Computed values

hexagonal InAgMg6 (#187) | DFT (r2SCAN) | reflectivity at 450 nm: 83 % | reflectivity at 550 nm: 83 % | reflectivity at 633 nm: 82 % | reflectivity at 650 nm: 81 %
tetragonal InZn3Au4Ba2 (#115) | DFT (r2SCAN) | average Bader charge of Ba: 1.34 e | average Bader charge of Au: -0.97 e | average Bader charge of Zn: 0.28 e | average Bader charge of In: 0.35 e
trigonal VHgCl2 (#164) | r2SCAN+U+rVV10 | effective hole mass parallel to the ab plane: 0.47 m₀ | hole effective mass along the c axis: 14 m₀
hexagonal Ti4PN2S (#187) | DFT (r2SCAN) | ρλ along the worst axis: 16.0 ×10⁻¹⁶ Ω m²
orthorhombic Pd5V (#65) | DFT (r2SCAN) (remark: metallic, and in good metals electrons carry most of the heat) | ratio of bulk to shear moduli (K/G): 2.80 | P-wave velocity VP: 4.96 km s⁻¹ | speed of sound (transverse waves): 2.44 km s⁻¹ | average sound speed v_avg: 2.74 km s⁻¹ | Debye temperature θD: 333 K | minimum lattice contribution to the thermal conductivity: 0.91 W/mK
hexagonal Ni2ZrSrAs2 (#194) | DFT (r2SCAN) | small-sphere absorption in water over the 400–700 nm range: 17 μm²/μm³ | small-sphere absorption in water over the 700–1350 nm range: 7.3 μm²/μm³
triclinic Ti6CBr12 (#2) | r2SCAN+U+rVV10 | CBM effective mass: 35.00 m₀
SrRuRhSb2 (I-4m2) | DFT (r2SCAN) | theoretical Eg^SOC: 0.00 eV
Sn3SbTe2 (I4mm) | r2SCAN+rVV10 | elastic constant C11: 89.4 GPa | elastic constant C12: 54.2 GPa | elastic constant C13: 8.3 GPa | elastic constant C33: 71.2 GPa | elastic constant C44: 9.3 GPa | elastic constant C66: 54.3 GPa
orthorhombic SmTeI (#59) | r2SCAN+rVV10 | nearest-neighbour Sm–I distance: 3.09 Å | nearest-neighbour Sm–Te distance: 3.10 Å
orthorhombic Ba2CO3F2 (#60) | DFT (r2SCAN) | elastic constant C11: 103 GPa | elastic constant C12: 53.7 GPa | elastic constant C13: 41.5 GPa | elastic constant C22: 114 GPa | elastic constant C23: 43.2 GPa | elastic constant C33: 66.1 GPa
rhombohedral NiMn2V3P6O24 (#146) | r2SCAN+U | EFG Vzz (Ni): 0.54 ×10²¹ V/m² | Ni quadrupolar asymmetry parameter ηQ: 0.00 | magnitude of e²qQ/h at the Ni site: 2.12 MHz | highest NQR transition frequency for Ni: 1.06 MHz